With PBEsol ΔSCF on r2SCAN+rVV10 geometries, we obtain for an N atom (in C12H33N4Zr; bonded to H, 2 C and Zr; donating an H bond to O) of reacted Zr(NEtMe)4 (turned into C12H33N4Zr (with H from the slab, on O)) on α-SiO2(0001) (quartz) with 9.7 geminal Si–OH groups per nm² (surface concentration Γ = 0.70 nm⁻²) (remark: not checked against measurements; other products may be lower) a core-level N 1s binding-energy shift (relative to N bonded to 2 C and Zr in gaseous Zr(NEtMe)4) of 2.48 eV. With r2SCAN ΔSCF, we obtain for a Hf substitutional on Si in β-N4Si3 [P6_3/m] (charge 0, atom: N with 2 Si at 1.71 Å and 1 Hf at 2.00 Å, 2.0 Å from the defect) (remark: such values missed their lab check) a core-level N 1s binding-energy shift (relative to the same site in the perfect crystal) of -0.56 eV, a core-level N 1s binding-energy shift (relative to the mean over N's sites in the perfect crystal) of -0.46 eV, an initial-state part of the N 1s shift (relative to the same site in the perfect crystal) of -0.35 eV and a final-state (screening) part of the N 1s shift (relative to the same site in the perfect crystal) of -0.21 eV. Calculations on an N atom (in FN; bonded to F, and to 3 Ru of the surface) of reacted NF3 (split into FN (on Ru) and 2 × F (on Ru)) on Ru(0001) surface with a 1/4 ML p(2×2) oxygen adlayer in hcp hollow sites (surface concentration Γ = 0.99 nm⁻²) with RPBE ΔSCF on r2SCAN+rVV10 geometries (remark: not checked against measurements; other products may be lower) yield a core-level N 1s binding-energy shift (relative to N bonded to 3 F in gaseous NF3, after adding the adsorbate-free surface's work function) of -9.81 eV. With PBEsol ΔSCF on r2SCAN+rVV10 geometries, we obtain for an N atom (in C8H24N4Ta; bonded to 2 C and Ta, and to Si of the surface) of reacted Ta(NMe2)5 (split into C6H18N3Ta (on Si) and 2 × C2H6N (on Si)) on bare Si(100) slab with p(2×2) dimer buckling (surface concentration Γ = 0.85 nm⁻²) (remark: not checked against measurements; other products may be lower) a core-level N 1s binding-energy shift (relative to N bonded to 2 C and Ta in gaseous Ta(NMe2)5, the mean over its unlike such atoms) of 1.11 eV. With PBEsol ΔSCF on r2SCAN+rVV10 geometries, we obtain for an N atom (in C6H18N3Ti; bonded to 2 C and Ti, and to Ga of the surface) of the adsorbed product of the step O-H* + Ti(NMe2)4 → O-Ti(NMe2)3* + HNMe2 on OH-terminated amorphous InGaZnO4 (6.9 OH nm⁻²) (surface concentration Γ = 0.86 nm⁻²) (remark: not checked against measurements; one small patch, and a learned potential made the glass; the surface is metastable, as it has a lower form; the product may have lower forms) a core-level N 1s binding-energy shift (relative to N bonded to 2 C and Ti in gaseous Ti(NMe2)4) of 0.48 eV. With r2SCAN ΔSCF, we obtain for interstitial N in monoclinic HfO2 [P21/c] (charge +1, atom: N with 2 O at 1.47 to 1.52 Å and 2 Hf at 2.16 to 2.45 Å, part of the defect) (remark: such values missed their lab check) a core-level N 1s binding-energy shift (relative to N on O's site at charge -1) of 5.55 eV, an initial-state part of the N 1s shift (relative to N on O's site at charge -1) of 4.98 eV and a final-state (screening) part of the N 1s shift (relative to N on O's site at charge -1) of 0.57 eV. Calculations on interstitial N next to interstitial N in wurtzite AlN [P63mc] (charge +2, atom: N with 2 N at 1.28 to 1.37 Å and 1 Al at 1.87 Å, part of the defect) with r2SCAN ΔSCF (remark: such values missed their lab check) yield a core-level N 1s binding-energy shift (relative to the perfect crystal) of 5.72 eV, an initial-state part of the N 1s shift (relative to the perfect crystal) of 6.06 eV and a final-state (screening) part of the N 1s shift (relative to the perfect crystal) of -0.34 eV. With PBEsol ΔSCF on r2SCAN geometries, we obtain for a N substitutional on O adjacent to a C substitutional on O in bixbyite In2O3 [Ia-3] (charge +3, atom: N with 1 C at 1.29 Å and 3 In at 2.22 to 2.42 Å, part of the defect) (remark: such values missed their lab check) a core-level N 1s binding-energy shift (relative to N on O's site at charge -1) of 3.15 eV.